Simulation summary

Task: estimate the r²SCAN + T-matrix result for a Si-on-In substitution (SiIn) in GaInO$_{4}$Zn (R3m, No. 160) (ordered host, defect in charge state +1) (remark: not checked against measurements; the defect's scattering is probably a little low; a charged defect's resonance can depend on the cell's size; the real, disordered material conducts heat much less well).
Answer: f$_{res}$,min from the phonon scattering phase shifts, sharp or broad resonance 2.6 THz

Q: What does PBEsol (partly with r²SCAN force constants) + T-matrix give for a Gd-on-Ga substitution (GdGa) in β-Ga$_{2}$O$_{3}$ (C2/m, No. 12) (octahedral Ga site, neutral charge state) (remark: not checked against measurements)?
A: The f$_{res}$,min from the phonon scattering phase shifts, sharp or broad resonance is 1.8 THz.

Task: estimate the r²SCAN + T-matrix result for a Bi-on-Ga substitution (BiGa) in AsGa (uncharged) (remark: not checked against measurements).
Answer: f$_{res}$,min from the phonon scattering phase shifts, sharp or broad resonance 1.3 THz

Task: estimate the HSE06 (partly with r²SCAN force constants) + T-matrix result for a N-on-Se substitution (NSe) in SeZn (charge state -1) (remark: not checked against measurements; the defect's scattering is probably a little low; a charged defect's resonance can depend on the cell's size).
Answer: f$_{res}$,min from the phonon scattering phase shifts, sharp or broad resonance 2.9 THz

Q: What does PBEsol (partly with r²SCAN force constants) + T-matrix give for a Hf-on-C substitution (HfC) in zinc-blende CSi (q = +2, Hf displaced from the lattice site on relaxation, similar to a vacancy–interstitial complex) (remark: not checked against measurements; the defect's scattering is probably a little low; a charged defect's resonance can depend on the cell's size; from a small supercell, whose images affect the defect strongly)?
A: The f$_{res}$,min from the phonon scattering phase shifts, sharp or broad resonance is 3.6 THz.

Q: What does r²SCAN + T-matrix give for a N-on-O substitution (NO) in rutile O$_{2}$Sn (charge state -1) (remark: not checked against measurements; the defect's scattering is probably a little low; a charged defect's resonance can depend on the cell's size)?
A: The f$_{res}$,min from the phonon scattering phase shifts, sharp or broad resonance is 6.7 THz.

Task: estimate the HSE06 (partly with r²SCAN force constants) + T-matrix result for Sr on In's site in zinc-blende InP (F-43m) (charge -1) (remark: not checked against measurements; the defect's scattering is probably a little low; a charged defect's resonance can depend on the cell's size).
Answer: f$_{res}$,min from the phonon scattering phase shifts, sharp or broad resonance 1.4 THz

Task: estimate the r²SCAN + T-matrix result for Pt on C's site in C (Fd-3m) (charge +2) (remark: not checked against measurements).
Answer: f$_{res}$,min from the phonon scattering phase shifts, sharp or broad resonance 4.8 THz

Q: What does PBEsol (partly with r²SCAN force constants) + T-matrix give for a Ni-on-Al substitution (NiAl) in AlN (charge state -2, 1 unpaired electron) (remark: not checked against measurements; the defect's scattering is probably a little low; a charged defect's resonance can depend on the cell's size; leaves out scattering by the defect's spin or reorientation; sensitive to a small gap between the defect's levels)?
A: The f$_{res}$,min from the phonon scattering phase shifts, sharp or broad resonance is 2.8 THz.

Q: What does PBEsol (partly with r²SCAN force constants) + T-matrix give for H at an interstitial site (H$_\text{i}$) in OZn (charge state +1) (remark: not checked against measurements; the defect's scattering is probably a little low; a charged defect's resonance can depend on the cell's size; rough, as an atom is too loosely held to be harmonic)?
A: The f$_{res}$,min from the phonon scattering phase shifts, sharp or broad resonance is 1.6 THz.

Task: estimate the r²SCAN + T-matrix result for a Ca-on-Al substitution (CaAl) in sapphire (Al$_{2}$O$_{3}$) (charge state -1) (remark: not checked against measurements; the defect's scattering is probably a little low; a charged defect's resonance can depend on the cell's size).
Answer: f$_{res}$,min from the phonon scattering phase shifts, sharp or broad resonance 5.3 THz

Task: estimate the r²SCAN + T-matrix result for a Sb-on-Ga substitution (SbGa) in GaN (charge state +1, 1 unpaired electron) (remark: not checked against measurements; the defect's scattering is probably a little low; a charged defect's resonance can depend on the cell's size; leaves out scattering by the defect's spin or reorientation).
Answer: f$_{res}$,min from the phonon scattering phase shifts, sharp or broad resonance 1.5 THz

Task: estimate the PBEsol (partly with r²SCAN force constants) + T-matrix result for Sn on P's site in zinc-blende AlP (F-43m) (charge -1) (remark: not checked against measurements; the defect's scattering is probably a little low; a charged defect's resonance can depend on the cell's size).
Answer: f$_{res}$,min from the phonon scattering phase shifts, sharp or broad resonance 2.2 THz

Task: estimate the HSE06 (partly with r²SCAN force constants) + T-matrix result for a P-on-O substitution (PO) in bromellite (BeO) (electrically neutral, paramagnetic with 1 unpaired e⁻) (remark: not checked against measurements; leaves out scattering by the defect's spin or reorientation; the change in the bonds probably reaches beyond the atoms calculated; from a small supercell, whose images affect the defect strongly).
Answer: f$_{res}$,min from the phonon scattering phase shifts, sharp or broad resonance 5.5 THz

Task: estimate the r²SCAN + T-matrix result for a Ga-on-In substitution (GaIn) in bixbyite In$_{2}$O$_{3}$ (In(S$_{6}$) site, q = +2) (remark: not checked against measurements; the defect's scattering is probably a little low; a charged defect's resonance can depend on the cell's size; rough, as an atom is too loosely held to be harmonic).
Answer: f$_{res}$,min from the phonon scattering phase shifts, sharp or broad resonance 2.1 THz

Q: What does PBEsol (partly with r²SCAN force constants) + T-matrix give for a Ga-on-Zr substitution (GaZr) in m-O$_{2}$Zr (charge state -1) (remark: not checked against measurements; the defect's scattering is probably a little low; a charged defect's resonance can depend on the cell's size; the host's anharmonic force constants fit less well than usual)?
A: The f$_{res}$,min from the phonon scattering phase shifts, sharp or broad resonance is 3.7 THz.